Relaxed structures from a DFT study of a Si vacancy near the interface of SiO2 on Si(111)

They can include metastable forms and reference structures, such as a clean host or a free molecule. Learned potentials proposed many of the starting structures, and made any amorphous part.

A periodic cell (H6O85Si181, charge -2), relaxed in r2SCAN:
272
Lattice="11.5491 0 0 0 13.3358 0 -0.2515 0.7446 30.4363" pbc="T T T"
Si 9.565 3.608 0.564
Si 7.638 0.19 0.656
Si 11.462 0.27 0.702
Si 0.061 6.88 0.744
Si 9.612 10.245 0.681
Si 1.886 10.254 0.738
Si 5.633 10.317 0.706
Si 3.803 0.375 0.789
Si 1.98 3.439 0.754
Si 5.698 3.587 0.83
Si 3.797 6.913 0.77
Si 7.644 6.835 0.864
Si 7.671 2.45 1.406
Si 7.618 9.15 1.368
Si 1.874 12.504 1.447
Si 11.482 2.494 1.451
Si 1.93 5.704 1.507
Si 9.639 5.786 1.498
Si 11.518 9.117 1.496
Si 5.699 12.51 1.515
Si 9.566 12.455 1.485
Si 5.704 5.792 1.632
Si 3.787 9.134 1.551
Si 3.843 2.485 1.766
Si 7.679 2.454 3.803
Si 11.499 2.475 3.833
Si 7.653 9.135 3.776
Si 1.876 12.48 3.828
Si 9.576 12.461 3.842
Si 1.919 5.748 3.877
Si 9.63 5.773 3.862
Si 3.818 9.123 3.898
Si 11.511 9.117 3.851
Si 5.722 12.482 3.873
Si 5.76 5.776 3.975
Si 3.82 2.468 4.059
Si 9.58 1.349 4.622
Si 1.884 7.992 4.637
Si 9.572 8.013 4.616
Si 7.649 11.344 4.621
Si 11.503 11.349 4.62
Si 1.85 1.346 4.686
Si 5.773 1.35 4.695
Si 7.726 4.647 4.703
Si -0.018 4.672 4.678
Si 5.76 8.024 4.668
Si 3.792 11.362 4.651
Si 3.829 4.697 4.764
Si 5.76 1.345 7.042
Si 1.84 1.355 7.047
Si 9.589 1.361 6.979
Si -0.015 4.649 7.027
Si 1.89 7.996 6.995
Si 5.777 8.006 7.028
Si 9.59 8.004 6.993
Si -0.05 11.349 6.979
Si 7.658 11.348 6.988
Si 3.799 11.358 7.014
Si 7.813 4.601 7.104
Si 3.848 4.676 7.092
Si 7.675 0.229 7.798
Si 11.457 0.217 7.806
Si 3.792 0.254 7.796
Si 1.906 3.584 7.849
Si 5.81 3.575 7.81
Si -0.033 6.887 7.788
Si 3.828 6.916 7.796
Si 7.697 6.857 7.817
Si 1.86 10.228 7.759
Si 5.736 10.24 7.788
Si 9.578 10.231 7.776
Si 9.75 3.467 8.025
Si 11.262 0.517 10.137
Si 3.826 6.941 10.141
Si 5.733 10.237 10.146
Si 9.561 10.248 10.146
Si 1.802 10.325 10.111
Si 3.733 0.289 10.162
Si 5.843 3.548 10.153
Si 1.638 3.551 10.184
Si 7.776 6.785 10.183
Si -0.022 6.906 10.155
Si 7.604 13.58 10.156
Si 10.383 3.033 10.538
Si 3.758 2.565 10.839
Si 1.694 12.606 10.831
Si 7.902 2.461 10.89
Si 9.746 5.557 10.908
Si 1.919 5.784 10.88
Si 5.755 5.783 10.904
Si -0.076 9.133 10.934
Si 7.673 9.076 10.914
Si 3.754 9.189 10.866
Si 5.675 12.475 10.922
Si 9.508 12.472 10.936
Si 11.227 2.614 12.946
Si 7.611 2.454 13.219
Si 3.734 2.553 13.185
Si 1.854 5.82 13.248
Si 9.587 5.86 13.228
Si 3.734 9.184 13.206
Si 1.761 12.515 13.175
Si 5.685 5.802 13.265
Si 7.622 9.181 13.275
Si 11.434 9.152 13.313
Si 5.666 12.506 13.288
Si 9.467 12.52 13.317
Si 1.689 1.484 13.657
Si 7.665 4.7 13.92
Si 5.669 8.06 13.935
Si 5.644 1.43 13.992
Si -0.083 4.704 14.021
Si 1.846 8.04 14.034
Si 3.704 11.404 13.986
Si 11.393 11.398 14.039
Si 9.529 1.426 14.113
Si 9.49 8.035 14.126
Si 3.746 4.738 14.15
Si 7.557 11.377 14.17
Si 1.799 1.418 15.969
Si 7.671 4.68 16.239
Si 5.658 1.434 16.338
Si 5.659 8.067 16.255
Si 3.688 11.383 16.34
Si -0.044 4.729 16.369
Si 1.856 8.056 16.393
Si 11.343 11.384 16.4
Si 9.552 1.422 16.51
Si 9.447 7.973 16.522
Si 3.748 4.747 16.6
Si 7.513 11.352 16.601
Si 3.68 13.653 16.906
Si 0.024 13.646 17.032
Si 1.788 3.469 17.121
Si 5.773 3.659 17.14
Si 1.731 10.295 17.08
Si 9.589 3.693 17.233
Si 7.42 6.813 17.15
Si -0.07 6.949 17.159
Si 7.55 13.665 17.166
Si 3.823 7.063 17.296
Si 5.512 10.188 17.258
Si 9.465 10.19 17.302
H 3.538 13.741 18.379
O 0.559 13.784 18.607
O 1.561 2.976 18.707
O 6.891 6.488 18.716
O 1.63 10.32 18.722
O 7.369 0.534 18.806
O 6.115 3.885 18.76
O 9.717 3.919 18.884
O 4.113 7.449 18.912
O 5.202 9.875 18.884
O 9.556 9.979 18.962
Si 1.206 1.621 19.513
Si 0.132 6.848 19.481
Si 6.543 5.182 19.636
Si 4.512 8.74 19.842
H 1.162 5.859 19.882
O 10.216 6.307 20.039
O 0.573 8.301 20.125
Si 1.593 9.573 20.14
O 7.952 11.675 20.099
Si 8.011 13.283 20.145
Si 9.501 4.846 20.2
O 2.526 1.071 20.278
O 9.533 13.784 20.318
Si 8.894 10.392 20.372
O 7.906 4.912 20.467
O 3.118 9.198 20.531
O 0.124 1.911 20.684
O 5.294 5.383 20.671
O 5.514 8.506 21.128
O 7.982 9.243 21.05
O 1.099 10.662 21.223
Si 10.632 0.905 21.402
O 7.216 13.799 21.424
O 4.769 1.391 21.546
O 10.136 4.198 21.525
O 10.028 10.742 21.456
Si 3.169 1.458 21.694
O -0.16 12.921 21.945
Si 6.699 9.168 22.035
Si -0.131 11.307 22.023
O 2.721 2.958 22.131
Si 5.184 5.52 22.275
Si 6.039 0.888 22.395
O 10.001 1.796 22.612
O 1.391 6.853 22.603
O 6.306 10.641 22.596
O 6.636 6.095 22.676
O 3.942 6.457 22.766
Si 10.426 3.355 22.853
O 2.663 13.774 22.86
H 0.614 7.281 22.966
O 5.105 4.117 23.083
O 0.42 3.415 23.241
O 5.588 13.001 23.324
O 6.613 2.03 23.367
O 7.085 8.413 23.444
Si 1.987 3.39 23.515
Si 2.555 6.357 23.616
O 0.012 10.853 23.559
Si 6.052 11.575 23.885
Si 7.021 6.899 24.007
Si 5.992 3.285 24.143
O 9.69 4.014 24.12
O 2.434 4.817 24.06
Si 2.282 0.713 24.418
O 8.425 6.338 24.623
O 2.355 2.305 24.659
O 0.761 13.606 24.682
O 7.219 4.076 24.805
O 4.834 11.057 24.806
O 2.313 10.886 24.95
O 7.353 11.742 24.853
H 9.872 13.079 24.875
O 2.396 7.153 25.028
Si 0.732 10.588 24.968
Si 8.646 4.772 25.061
O 5.801 6.62 25.061
O 0.602 9.025 25.307
O 5.033 2.838 25.363
O 3.317 13.254 25.374
Si 3.561 11.666 25.594
Si 11.118 13.063 25.637
Si 1.488 7.937 26.112
O 0.028 11.553 26.059
Si 7.56 11.972 26.448
O 9.102 4.664 26.61
Si 5.743 6.256 26.646
O 7.548 13.542 26.828
Si 5.097 3.234 26.932
O 8.959 11.286 26.895
O 10.95 13.975 26.947
O 5.807 4.691 27.032
O 0.355 7.122 26.959
O 7.058 7.005 27.168
O 2.484 8.582 27.217
O 3.778 11.437 27.183
O 4.372 6.785 27.282
O 6.38 11.261 27.26
O 3.638 3.299 27.591
O 5.925 2.104 27.722
O 8.486 2.425 27.787
O 10.943 3.155 27.794
O 10.648 9.36 27.799
O 1.573 1.762 27.92
Si 9.43 3.718 27.891
Si 7.323 1.343 27.959
Si -0.027 1.66 28.049
Si 3.785 8.073 28.043
O 4.921 9.215 28.004
Si 5.039 10.823 28.008
O 9.486 7.04 28.103
Si 10.927 7.773 28.089
Si 9.326 10.261 28.094
O 8.082 9.225 28.238
Si 7.986 7.613 28.308
Si 2.7 2.615 28.706
O 9.234 4.434 29.331
O 7.349 0.72 29.443
O 11.09 1.078 29.488
O 0.046 7.591 29.538
O 9.485 11.094 29.461
O 5.092 11.328 29.527
O 3.53 1.554 29.616
O 2.001 3.797 29.585
O 3.434 7.681 29.554
O 7.289 7.213 29.689
H 1.666 10.945 29.68
H 5.278 4.368 29.784

A periodic cell (H6O85Si181, net moment 2 μB), relaxed in r2SCAN:
272
Lattice="11.5491 0 0 0 13.3358 0 -0.2515 0.7446 30.4363" pbc="T T T"
Si 9.509 3.604 0.566
Si 7.582 0.191 0.659
Si 11.409 0.273 0.702
Si -0.005 6.876 0.743
Si 1.82 10.257 0.715
Si 5.581 10.323 0.683
Si 9.561 10.252 0.679
Si 3.753 0.376 0.779
Si 1.921 3.437 0.753
Si 5.643 3.582 0.828
Si 3.711 6.899 0.765
Si 7.588 6.827 0.857
Si 7.562 9.146 1.335
Si 7.615 2.449 1.41
Si 1.82 12.505 1.429
Si 11.423 2.496 1.461
Si 1.839 5.691 1.537
Si 9.579 5.779 1.51
Si 3.723 9.134 1.507
Si 11.461 9.117 1.487
Si 5.643 12.508 1.508
Si 9.512 12.465 1.491
Si 5.631 5.794 1.604
Si 3.786 2.483 1.758
Si 7.587 9.132 3.739
Si 7.611 2.454 3.803
Si 11.427 2.48 3.848
Si 11.443 9.121 3.84
Si 1.817 12.481 3.806
Si 1.783 5.734 3.918
Si 5.652 5.794 3.941
Si 9.547 5.771 3.873
Si 3.739 9.124 3.857
Si 5.657 12.477 3.859
Si 9.516 12.473 3.852
Si 3.753 2.471 4.047
Si 1.811 7.993 4.621
Si 5.68 8.04 4.629
Si 9.502 8.019 4.6
Si 7.589 11.335 4.588
Si 3.726 11.358 4.628
Si 11.447 11.354 4.607
Si 1.788 1.345 4.665
Si 5.704 1.346 4.675
Si 9.515 1.365 4.653
Si 3.725 4.704 4.73
Si 7.614 4.664 4.651
Si 11.387 4.64 4.789
Si 7.599 11.312 6.944
Si 1.799 1.342 7.022
Si 5.696 1.344 7.014
Si 9.5 1.354 7.033
Si 3.696 4.706 7.046
Si 7.597 4.659 7.032
Si 1.814 7.997 6.973
Si 5.684 8.029 6.984
Si 9.517 8.016 6.973
Si 3.739 11.352 6.989
Si 11.449 11.354 6.965
Si 11.314 4.609 7.206
Si 5.636 3.591 7.742
Si 7.603 13.513 7.742
Si 3.75 0.244 7.779
Si 11.426 0.225 7.792
Si 1.784 3.567 7.813
Si 3.751 6.93 7.779
Si 7.597 6.906 7.777
Si 11.435 6.897 7.784
Si 1.809 10.226 7.755
Si 5.675 10.246 7.766
Si 9.532 10.239 7.761
Si 9.326 3.455 8.137
Si -0.076 0.248 10.144
Si 3.797 0.281 10.144
Si 7.674 0.285 10.076
Si 1.891 3.595 10.144
Si 5.798 3.62 10.064
Si -0.047 6.949 10.132
Si 3.793 6.945 10.123
Si 7.63 6.953 10.137
Si 1.848 10.254 10.108
Si 5.723 10.296 10.119
Si 9.567 10.274 10.127
Si 7.899 2.608 10.529
Si -0.026 2.467 10.878
Si 3.87 2.53 10.879
Si 1.88 5.825 10.918
Si 5.71 5.819 10.902
Si 9.571 5.904 10.905
Si 3.791 9.177 10.881
Si 7.645 9.184 10.918
Si 1.868 12.47 10.885
Si 5.742 12.523 10.915
Si 9.543 12.49 10.948
Si -0.071 9.163 10.955
Si 7.826 2.556 12.995
Si -0.031 2.52 13.207
Si 3.883 2.57 13.215
Si 9.623 5.875 13.23
Si 3.797 9.189 13.221
Si 1.865 12.472 13.228
Si 1.916 5.843 13.278
Si 5.725 5.821 13.261
Si -0.067 9.162 13.328
Si 7.669 9.194 13.28
Si 5.753 12.523 13.275
Si 9.535 12.513 13.32
Si 1.945 1.403 13.823
Si 5.851 1.472 13.882
Si 7.713 4.722 13.895
Si 5.726 8.069 13.949
Si -0.018 4.733 14.02
Si 3.808 11.4 14.028
Si 9.618 1.428 14.065
Si 1.902 8.066 14.056
Si 9.544 8.052 14.142
Si -0.088 11.402 14.066
Si 3.811 4.75 14.178
Si 7.623 11.384 14.184
Si 1.977 1.383 16.108
Si 7.736 4.683 16.216
Si 5.816 1.466 16.25
Si 5.722 8.071 16.266
Si 0.018 4.743 16.37
Si 1.918 8.072 16.411
Si 3.779 11.389 16.381
Si 11.406 11.391 16.423
Si 9.645 1.445 16.469
Si 9.507 7.976 16.536
Si 3.812 4.754 16.627
Si 7.581 11.36 16.61
Si 0.109 13.654 17.039
Si 3.886 13.653 16.963
Si 5.849 3.667 17.131
Si 7.478 6.811 17.145
Si 1.8 10.314 17.103
Si 7.657 13.677 17.148
Si 1.849 3.479 17.154
Si 9.651 3.707 17.228
Si -0.006 6.959 17.171
Si 3.883 7.073 17.308
Si 5.587 10.184 17.283
Si 9.522 10.193 17.315
H 3.914 13.768 18.444
O 0.557 0.486 18.628
O 1.554 3.017 18.731
O 6.185 3.874 18.747
O 6.936 6.469 18.694
O 1.668 10.344 18.736
O 7.453 0.57 18.773
O 9.754 3.928 18.872
O 4.158 7.458 18.916
O 5.267 9.869 18.896
O 9.58 9.976 18.964
Si 1.213 1.653 19.543
Si 0.189 6.848 19.501
Si 6.586 5.176 19.64
H 1.228 5.864 19.885
Si 4.556 8.744 19.858
O 10.27 6.301 20.034
O 0.618 8.311 20.116
O 7.978 11.696 20.062
Si 8.039 13.305 20.14
Si 9.546 4.845 20.207
Si 1.63 9.589 20.157
O 2.549 1.094 20.263
O 9.555 13.802 20.345
Si 8.91 10.411 20.371
O 7.951 4.922 20.466
O 3.159 9.215 20.527
O 0.141 1.93 20.715
O 5.329 5.376 20.656
O 8.001 9.263 21.048
O 5.548 8.493 21.136
O 1.122 10.669 21.238
Si 10.652 0.918 21.435
O 10.049 10.773 21.438
O 7.2 13.816 21.388
O 4.768 1.404 21.549
O 10.171 4.191 21.526
Si 3.169 1.466 21.701
Si 6.725 9.173 22.045
Si -0.113 11.319 22.031
O -0.13 12.932 21.953
O 2.708 2.961 22.137
Si 5.19 5.518 22.265
Si 6.039 0.891 22.39
O 10.02 1.805 22.642
O 1.383 6.814 22.595
O 6.316 10.643 22.588
O 6.634 6.105 22.677
O 3.936 6.449 22.741
Si 10.438 3.368 22.877
O 2.651 13.774 22.852
H 0.593 7.208 22.971
O 5.112 4.11 23.06
O 0.426 3.444 23.281
O 5.59 12.995 23.305
O 6.614 2.023 23.373
Si 1.996 3.393 23.535
O 7.104 8.418 23.45
Si 2.558 6.346 23.613
O -0.003 10.852 23.561
Si 6.043 11.572 23.879
Si 7.011 6.904 24.014
Si 5.983 3.283 24.138
O 9.677 4.034 24.122
O 2.47 4.811 24.082
Si 2.272 0.704 24.414
O 8.408 6.344 24.643
O 2.357 2.294 24.666
O 0.749 13.606 24.685
O 7.203 4.079 24.804
O 4.817 11.047 24.784
O 2.294 10.867 24.942
O 7.334 11.737 24.858
H 9.857 13.076 24.874
O 2.376 7.159 25.016
Si 0.711 10.581 24.973
Si 8.626 4.775 25.068
O 5.778 6.632 25.056
O 0.567 9.02 25.312
O 5.013 2.849 25.355
O 3.305 13.237 25.363
Si 3.544 11.648 25.577
Si 11.103 13.061 25.636
Si 1.462 7.933 26.104
O 0.012 11.551 26.062
Si 7.525 11.946 26.456
O 9.066 4.654 26.621
Si 5.713 6.269 26.642
Si 5.069 3.248 26.923
O 8.93 11.27 26.905
O 7.487 13.51 26.856
O 10.927 13.97 26.95
O 5.78 4.704 27.03
O 0.335 7.116 26.963
O 7.019 7.034 27.169
O 2.453 8.584 27.213
O 6.354 11.193 27.25
O 3.757 11.411 27.167
O 4.343 6.793 27.286
O 3.61 3.313 27.591
O 5.893 2.118 27.72
O 8.462 2.399 27.793
O 10.909 3.156 27.807
O 10.625 9.356 27.819
O 1.54 1.766 27.927
Si 9.391 3.704 27.894
Si 7.279 1.337 27.96
Si -0.06 1.661 28.048
Si 5.005 10.81 28.012
O 9.456 7.031 28.089
Si 10.898 7.763 28.084
Si 3.729 8.058 28.061
O 4.859 9.206 28.109
Si 9.303 10.258 28.11
Si 7.96 7.607 28.313
O 8.066 9.22 28.299
Si 2.666 2.63 28.699
O 9.183 4.418 29.34
O 7.295 0.729 29.455
O 11.051 1.087 29.494
O -0.006 7.571 29.547
O 9.463 11.113 29.469
O 5.066 11.378 29.514
O 3.496 1.571 29.617
O 1.958 3.803 29.591
O 3.327 7.62 29.555
O 7.272 7.173 29.693
H 1.58 10.957 29.658
H 5.233 4.349 29.782

A periodic cell (H6O85Si181, charge -2), relaxed in r2SCAN:
272
Lattice="11.5491 0 0 0 13.3358 0 -0.2515 0.7446 30.4363" pbc="T T T"
Si 9.503 3.605 0.569
Si 7.58 0.186 0.663
Si 11.406 0.266 0.704
Si -0.006 6.876 0.742
Si 9.555 10.243 0.686
Si 1.815 10.256 0.732
Si 5.574 10.319 0.704
Si 3.75 0.374 0.794
Si 1.92 3.437 0.756
Si 5.632 3.58 0.83
Si 3.707 6.906 0.759
Si 7.58 6.829 0.861
Si 7.608 2.446 1.409
Si 7.555 9.145 1.358
Si 1.816 12.504 1.447
Si 11.422 2.493 1.453
Si 1.842 5.694 1.535
Si 9.575 5.783 1.504
Si 3.716 9.132 1.532
Si 11.454 9.113 1.504
Si 5.641 12.507 1.524
Si 9.509 12.454 1.49
Si 5.617 5.797 1.599
Si 3.78 2.482 1.774
Si 7.606 2.451 3.802
Si 11.427 2.474 3.839
Si 7.575 9.131 3.767
Si 1.811 12.479 3.827
Si 9.511 12.459 3.846
Si 1.784 5.73 3.916
Si 5.627 5.793 3.936
Si 9.536 5.771 3.866
Si 3.726 9.121 3.885
Si 11.433 9.116 3.86
Si 5.655 12.479 3.881
Si 3.752 2.467 4.065
Si 9.517 1.348 4.628
Si 7.589 4.674 4.626
Si 1.796 7.982 4.647
Si 9.49 8.012 4.618
Si 7.585 11.336 4.616
Si 11.44 11.351 4.628
Si 1.783 1.344 4.683
Si 5.706 1.347 4.704
Si 5.668 8.033 4.654
Si 3.721 11.357 4.651
Si 11.389 4.642 4.762
Si 3.713 4.698 4.764
Si 1.794 1.339 7.043
Si 5.714 1.355 7.049
Si 9.503 1.353 6.986
Si 7.578 4.657 6.987
Si 1.788 7.982 7.007
Si 5.674 8.021 7.015
Si 9.498 8.003 6.995
Si 7.598 11.337 6.978
Si 3.736 11.356 7.015
Si 11.439 11.357 6.991
Si 3.695 4.682 7.091
Si 11.301 4.599 7.156
Si 7.629 0.204 7.798
Si 11.414 0.233 7.816
Si 3.759 0.253 7.799
Si 1.753 3.563 7.839
Si 5.651 3.596 7.808
Si 3.733 6.919 7.8
Si 7.582 6.885 7.804
Si 11.404 6.866 7.812
Si 1.8 10.219 7.771
Si 5.677 10.249 7.782
Si 9.522 10.23 7.779
Si 9.322 3.463 8.027
Si 7.817 0.509 10.121
Si 5.949 3.571 10.13
Si 3.75 6.937 10.146
Si 1.812 10.217 10.128
Si 9.556 10.25 10.148
Si 5.741 10.349 10.137
Si 3.827 0.292 10.167
Si 1.744 3.535 10.182
Si 11.354 6.803 10.173
Si 7.607 6.915 10.178
Si -0.07 13.58 10.183
Si 8.698 3.007 10.511
Si 3.862 2.574 10.838
Si 11.206 2.476 10.902
Si 9.411 5.569 10.901
Si 1.815 5.789 10.902
Si 5.66 5.783 10.884
Si 11.431 9.063 10.942
Si 3.791 9.19 10.871
Si 7.628 9.159 10.912
Si 1.878 12.457 10.875
Si 9.543 12.47 10.933
Si 5.853 12.624 10.881
Si 7.923 2.587 12.957
Si -0.017 2.484 13.22
Si 3.909 2.565 13.182
Si 9.6 5.875 13.221
Si 3.804 9.189 13.214
Si 1.881 12.469 13.221
Si 5.781 12.549 13.249
Si 1.898 5.819 13.265
Si 5.729 5.806 13.25
Si -0.073 9.151 13.317
Si 7.667 9.193 13.278
Si 9.549 12.523 13.315
Si 1.972 1.403 13.811
Si 5.916 1.507 13.828
Si 7.715 4.712 13.932
Si 5.727 8.054 13.942
Si -0.042 4.715 14.013
Si 1.901 8.05 14.024
Si -0.078 11.397 14.044
Si 3.834 11.407 14.008
Si 9.632 1.427 14.116
Si 9.542 8.041 14.133
Si 3.809 4.741 14.159
Si 7.635 11.389 14.168
Si 1.988 1.378 16.097
Si 5.838 1.476 16.208
Si 7.738 4.685 16.245
Si 5.727 8.065 16.264
Si 0.016 4.734 16.368
Si 1.93 8.061 16.378
Si -0.132 11.386 16.404
Si 3.792 11.392 16.37
Si 9.664 1.426 16.509
Si 9.498 7.981 16.533
Si 3.815 4.749 16.612
Si 7.589 11.363 16.599
Si 3.91 13.663 16.945
Si 0.128 13.642 17.047
Si 1.857 3.475 17.142
Si 5.849 3.662 17.134
Si -0.004 6.968 17.148
Si 1.807 10.297 17.072
Si 7.657 13.679 17.148
Si 9.654 3.694 17.239
Si 7.479 6.809 17.166
Si 3.885 7.067 17.3
Si 5.597 10.182 17.273
Si 9.531 10.198 17.31
H 3.957 13.782 18.426
O 0.603 13.786 18.639
O 1.572 3.006 18.728
O 6.92 6.48 18.722
O 1.64 10.26 18.713
O 7.421 0.56 18.779
O 6.16 3.87 18.764
O 9.755 3.908 18.892
O 4.136 7.466 18.922
O 5.277 9.871 18.899
O 9.6 9.993 18.973
Si 1.236 1.642 19.532
Si 0.172 6.815 19.467
Si 6.574 5.172 19.643
H 1.171 5.789 19.865
Si 4.564 8.748 19.851
O 10.247 6.303 20.012
Si 1.641 9.565 20.15
O 7.971 11.696 20.083
Si 8.035 13.307 20.133
Si 9.534 4.841 20.204
O 0.711 8.21 20.208
O 2.568 1.097 20.275
O 9.558 13.798 20.324
Si 8.911 10.414 20.371
O 7.94 4.91 20.474
O 3.175 9.232 20.547
O 0.154 1.926 20.7
O 5.32 5.374 20.671
O 8.001 9.262 21.046
O 5.549 8.491 21.14
O 1.103 10.646 21.214
Si 10.659 0.916 21.408
O 7.221 13.829 21.397
O 10.173 4.204 21.531
O 10.035 10.772 21.458
O 4.783 1.421 21.563
Si 3.183 1.478 21.707
H 1.394 7.258 21.865
O -0.123 12.929 21.931
Si 6.729 9.17 22.043
Si -0.115 11.315 22.021
O 2.717 2.972 22.147
Si 5.192 5.522 22.276
Si 6.056 0.901 22.394
O 10.02 1.802 22.616
O 6.319 10.64 22.594
O 6.639 6.101 22.683
O 1.297 6.746 22.673
O 3.942 6.46 22.756
Si 10.437 3.364 22.867
O 2.67 13.784 22.86
O 5.11 4.118 23.081
O 0.423 3.419 23.284
O 5.607 13.001 23.305
O 6.627 2.033 23.381
Si 1.992 3.396 23.541
O 7.108 8.416 23.45
Si 2.547 6.345 23.61
O 0.02 10.873 23.556
Si 6.052 11.576 23.88
Si 7.021 6.903 24.017
Si 5.988 3.286 24.149
O 9.668 4.01 24.12
O 2.453 4.815 24.095
Si 2.282 0.714 24.419
O 8.416 6.34 24.644
O 2.365 2.303 24.673
O 0.758 13.615 24.68
O 7.204 4.084 24.819
O 4.824 11.06 24.788
O 2.303 10.883 24.943
O 7.341 11.738 24.861
H 9.866 13.085 24.861
O 2.39 7.165 25.01
Si 0.719 10.591 24.971
Si 8.636 4.772 25.069
O 5.785 6.634 25.059
O 0.572 9.039 25.321
O 5.021 2.837 25.362
O 3.313 13.249 25.372
Si 3.551 11.659 25.585
Si 11.109 13.072 25.629
Si 1.462 7.935 26.088
O 0.018 11.565 26.056
Si 7.532 11.955 26.46
O 9.082 4.651 26.618
Si 5.717 6.265 26.644
O 7.495 13.523 26.846
Si 5.068 3.24 26.93
O 8.936 11.281 26.907
O 10.927 13.984 26.938
O 5.773 4.699 27.029
O 0.338 7.12 26.956
O 7.032 7.013 27.168
O 2.459 8.585 27.195
O 3.763 11.423 27.173
O 4.349 6.793 27.288
O 6.356 11.216 27.258
O 3.608 3.3 27.591
O 5.897 2.115 27.727
O 8.463 2.403 27.79
O 10.912 3.155 27.82
O 10.625 9.358 27.806
O 1.541 1.763 27.929
Si 9.394 3.707 27.901
Si 7.285 1.337 27.966
Si 5.01 10.814 28.019
Si -0.058 1.657 28.055
O 9.463 7.034 28.092
Si 10.905 7.768 28.081
Si 3.732 8.066 28.05
O 4.87 9.208 28.072
Si 9.303 10.256 28.105
Si 7.964 7.605 28.311
O 8.062 9.218 28.261
Si 2.667 2.623 28.71
O 9.176 4.426 29.337
O 11.052 1.064 29.488
O 0.004 7.585 29.541
O 3.326 7.65 29.544
O 9.453 11.095 29.47
O 5.062 11.359 29.525
O 7.3 14.053 29.451
O 3.494 1.562 29.623
O 1.964 3.804 29.588
O 7.264 7.192 29.687
H 1.577 10.953 29.674
H 5.214 4.343 29.783
